[r²SCAN+rVV10] non-crystalline SiO2 with 4.1 surface OH groups per square nanometer, reaction O-H* + Ru(tmm)(CO)3 → O-Ru(CO)3(tmm·H)* (Ru(tmm)(CO)3 = tricarbonyl(trimethylenemethane)ruthenium) at a full inhibitor layer of (3-aminopropyl)triethoxysilane (bound by APTES + H* → SiC7H18NO2* + C2H6O; 1.4 per nm²), in-plane cell area 1.45 nm² (remark: an unconfirmed saddle; one patch of a glass that a learned potential made; the slab has a lower form): r‡(H–C) for the reacting atoms = 1.22 Å, r‡(Ru–O) for the reacting atoms = 3.19 Å, r‡(O–H) for the reacting atoms = 1.62 Å, r‡(Ru–C) for the reacting atoms = 2.41 Å
[r²SCAN+rVV10] non-crystalline Al2O3 with 7.2 surface OH groups per square nanometer, reaction O-H* + AlMe2(OiPr) → O-AlMe(OiPr)* + CH4 (AlMe2(OiPr) = isopropoxodimethylaluminium) at a full inhibitor layer of acetylacetone (enol) (bound by Hacac + OH* → C5H7O2* + H2O; 3.6 per nm²), in-plane cell area 1.11 nm² (remark: one patch of a glass that a learned potential made; the slab has a lower form): r‡(H–C) for the reacting atoms = 1.15 Å, r‡(Al–O) for the reacting atoms = 2.75 Å, r‡(O–H) for the reacting atoms = 1.63 Å, r‡(Al–C) for the reacting atoms = 2.29 Å
[r²SCAN+rVV10] non-crystalline TiO2 with 4.1 surface OH groups per square nanometer, reaction O-H* + Ru(tmm)(CO)3 → O-Ru(CO)3(tmm·H)* (Ru(tmm)(CO)3 = tricarbonyl(trimethylenemethane)ruthenium) at a full inhibitor layer of acetic acid (bound by AcOH + OH* → C2H3O2* + H2O; 4.1 per nm²), less one molecule per cell,, in-plane cell area 1.46 nm² (remark: one patch of a glass that a learned potential made): r‡(H–C) for the reacting atoms = 1.88 Å, r‡(Ru–O) for the reacting atoms = 2.69 Å, r‡(O–H) for the reacting atoms = 0.99 Å, r‡(Ru–C) for the reacting atoms = 3.08 Å
[r²SCAN+rVV10] amorphous Si3N4 with 4.3 NH2 and 4.3 NH per 100 Å² of surface, reaction N-H* + Ru(EtCp)2 → N-Ru(EtCp)* + EtCpH (Ru(EtCp)2 = bis(ethylcyclopentadienyl)ruthenium) at a full inhibitor layer of methanesulfonic acid (bound by MeSO3H + NH2* → CH3SO3* + NH3; 3.4 per nm²), less one molecule per cell,, in-plane cell area 1.16 nm² (remark: a spectator ligand has slipped on or left its metal; an unconfirmed saddle; one patch of a glass that a learned potential made; the slab has a lower form): r‡(H–C) for the reacting atoms = 1.17 Å, r‡(Ru–N) for the reacting atoms = 2.13 Å, r‡(N–H) for the reacting atoms = 2.81 Å, shortest of the 5 reacting Ru–C distances at the transition state = 2.14 Å, longest of the 5 reacting Ru–C distances at the transition state = 2.24 Å
[r²SCAN+rVV10] non-crystalline HfO2 with 6.7 surface OH groups per square nanometer, reaction O-H* + Ru(EtCp)2 → O-Ru(EtCp)* + EtCpH (Ru(EtCp)2 = bis(ethylcyclopentadienyl)ruthenium) at a full inhibitor layer of butylphosphonic acid (bound by BuPO3H2 + OH* → PC4H10O3* + H2O; 3.3 per nm²), less one molecule per cell,, in-plane cell area 1.19 nm² (remark: an unconfirmed saddle; one patch of a glass that a learned potential made): r‡(H–C) for the reacting atoms = 1.09 Å, r‡(Ru–O) for the reacting atoms = 2.75 Å, r‡(O–H) for the reacting atoms = 2.48 Å, shortest of the 5 reacting Ru–C distances at the transition state = 2.17 Å, longest of the 5 reacting Ru–C distances at the transition state = 2.60 Å
[r²SCAN+rVV10] non-crystalline Ta2O5 with 4.7 surface OH groups per square nanometer, reaction O-H* + Ru(tmm)(CO)3 → O-Ru(CO)3(tmm·H)* (Ru(tmm)(CO)3 = tricarbonyl(trimethylenemethane)ruthenium) at a full inhibitor layer of butanethiol (bound by BuSH + OH* → C4H9S* + H2O; 3.1 per nm²), in-plane cell area 1.27 nm² (remark: one patch of a glass that a learned potential made; the slab has a lower form): r‡(H–C) for the reacting atoms = 1.24 Å, r‡(Ru–O) for the reacting atoms = 3.03 Å, r‡(O–H) for the reacting atoms = 1.52 Å, r‡(Ru–C) for the reacting atoms = 2.47 Å
[r²SCAN+rVV10] bare ruthenium(0001), reaction [C2H2N3]H* + Ru(EtCp)2 → [C2H2N3]Ru(EtCp)* + EtCpH (Ru(EtCp)2 = bis(ethylcyclopentadienyl)ruthenium) at a full inhibitor layer of 1,2,4-triazole (bound by triazole → C2H3N3*; 3.8 per nm²), in-plane cell area 1.57 nm²: r‡(H–C) for the reacting atoms = 1.25 Å, r‡(Ru–N) for the reacting atoms = 1.98 Å, r‡(N–H) for the reacting atoms = 1.45 Å, shortest of the 5 reacting Ru–C distances at the transition state = 2.16 Å, longest of the 5 reacting Ru–C distances at the transition state = 3.39 Å
[r²SCAN+rVV10] model Ru native oxide: disordered RuO2 overlayer on Ru(0001), 3.8 OH per nm², reaction O-H* + Ru(tmm)(CO)3 → O-Ru(CO)3(tmm·H)* (Ru(tmm)(CO)3 = tricarbonyl(trimethylenemethane)ruthenium) at a full inhibitor layer of acetic acid (bound by AcOH + OH* → C2H3O2* + H2O; 3.8 per nm²), less one molecule per cell,, in-plane cell area 1.57 nm² (remark: one patch of a glass that a learned potential made; other bonds change too; the reference layer relaxed to a lower form): r‡(H–C) for the reacting atoms = 1.30 Å, r‡(Ru–O) for the reacting atoms = 3.22 Å, r‡(O–H) for the reacting atoms = 1.44 Å, r‡(Ru–C) for the reacting atoms = 2.42 Å
[r²SCAN+rVV10] Cu native-oxide surrogate, Cu2O(100) with 5.6 bridging OH per square nanometer, reaction O-H* + Ru(tmm)(CO)3 → O-Ru(CO)3(tmm·H)* (Ru(tmm)(CO)3 = tricarbonyl(trimethylenemethane)ruthenium) at a full inhibitor layer of bis(dimethylamino)dimethylsilane (bound by SiMe2(NMe2)2 + H* → SiC4H12N* + C2H7N; 1.4 per nm²), less one molecule per cell,, in-plane cell area 1.43 nm²: r‡(H–C) for the reacting atoms = 1.41 Å, r‡(Ru–O) for the reacting atoms = 2.19 Å, r‡(O–H) for the reacting atoms = 1.20 Å, r‡(Ru–C) for the reacting atoms = 3.29 Å
[r²SCAN+rVV10] bare molybdenum(110), reaction [C6H5N]H* + ZnEt2 → [C6H5N]ZnEt* + C2H6 (ZnEt2 = diethylzinc) at a full inhibitor layer of aniline (bound by aniline → C6H6N* + ½ H2; 2.6 per nm²), in-plane cell area 1.54 nm²: r‡(H–C) for the reacting atoms = 1.51 Å, r‡(Zn–N) for the reacting atoms = 2.12 Å, r‡(N–H) for the reacting atoms = 1.32 Å, r‡(Zn–C) for the reacting atoms = 2.18 Å